Calculated properties

crystal	symmetry	system	method	remark	result
interstitially incorporated Ga in amorphous Ta₂O₅	-	total charge +1, EF halfway between the band edges, sample mean over cells with the metal at each cell's lowest-energy site	HSE06 on r2SCAN geometries	not checked against measurements; a learned potential made the glass	solution energy (against a free Ga atom) -3.25 eV
a shorted capacitor of wurtzite Al0.67Sc0.33N (0001) between Ti-ended TiN(111) electrodes	-	8 cation planes thick, ordered alloy with zigzag chains of the rarer cation, rock-salt TiN strained to fit the film, single domain, with Al in place of the metal of the electrode's first plane at its top interface, polarized away from the top interface	TASK on r2SCAN+rVV10 geometries	not checked against measurements; the electrode is strained by up to 5.6%; an interface reacted	out-of-plane electric field in the film (negative if it opposes the polarization) 6.6 MV/cm
bond-breaking step RuH₂(PF₃)₄* → RuH(PF₃)₄* + hydrogen adatom on ruthenium (0001) with a preadsorbed CO density of 5.7 nm⁻²	-	supercell area of 1.59 nm²	optB88-vdW//rev-vdW-DF2	the same calculation in rev-vdW-DF2 missed its lab check on clean surfaces' barriers; it may split as it lands	activation barrier from the adsorbed reactant 0.15 eV
InAl₃As₄	P-43m	P substituting for Al (P(Al)), chemically ordered alloy	DD-RSH-CAM	-	emission width at 300 K (hole capture at charge 0) 0.24 eV
the reaction W(CH3)Br4* + H* → WBr4* + CH4* on W(110)	-	-	rev-vdW-DF2	this method puts whole depositions too far uphill	reaction energy (each species adsorbed separately) -0.05 eV
silicon-I	-	In-S pair (In(Si)–S(Si)), μ_tot(q = +1) = 0 μB, μ_tot(q = 0) = 1 μB	DD-r2SCAN	such values missed their lab check	relaxation energy (charge +1, from the geometry of charge 0) 0.05 eV; Huang Rhys factor (charge +1, from the geometry of charge 0) 3.0; effective phonon energy (charge +1, along the +1/0 configuration coordinate) 18 meV; relaxation energy (charge 0, from the geometry of charge +1) 0.05 eV; Huang Rhys factor (charge 0, from the geometry of charge +1) 2.8; effective phonon energy (charge 0, along the +1/0 configuration coordinate) 17 meV
hydrogen-terminated germanium (111) with one Ge-H bond per top-layer atom	-	etch step (*Ge)GeH2F + H2O(g) → *GeH + GeH2F(OH)(g) (H2O breaking the last Ge-Ge back bond), cell area 1.25 nm²	HSE06-D3(BJ)//r2SCAN+rVV10 with a CCSD(T) cluster correction	not checked against measurements	adsorption energy before reaction (negative if bound) -0.27 eV; reaction energy (from the separated reactants to the separated products) 0.31 eV; reaction energy (from the separated reactants to the adsorbed products, before desorption) 0.08 eV; desorption energy of the gaseous product 0.23 eV
α-cristobalite SiO₂(101) slab with 4.9 single Si–OH groups per square nanometer of surface	-	reaction O-SiH(NMe2)2* + MeOH → O-SiH(NMe2)(OMe)* + HNMe2 (co-reactant's ligand exchange; following O-H* + SiH(NMe2)3 → O-SiH(NMe2)2* + HNMe2; the grafted Si is bonded to one O of the surface), cell area 1.63 nm²	r2SCAN+rVV10	not checked against measurements	adsorption energy before reaction (negative if bound) -0.80 eV; reaction energy (from the separated reactants to the separated products) -0.44 eV; reaction energy (from the separated reactants to the separated products, at the best site found) -0.64 eV; reaction energy (from the separated reactants to the adsorbed products, before desorption) -0.85 eV; desorption energy of the gaseous product 0.42 eV